{"formula": "Si3Ge (P-4m2) with Zn on 2.08% of the Si sites (7.5×10²⁰ cm⁻³)", "case": "ordered alloy, periodic array of neutral dopants, site beside 2 Si and 2 Ge, at the undoped r2SCAN lattice, site symmetry mm2, no spin-orbit coupling", "xc": "DFT-r2SCAN", "remark": "not checked against measurements; another form is close in energy, and other methods may prefer it", "Fermi level below the valence band edge (undoped host with as many holes in rigid bands) [eV]": 0.430, "density of states at the Fermi level (undoped host with as many holes in rigid bands) [per eV per cm³]": 5.9e+21}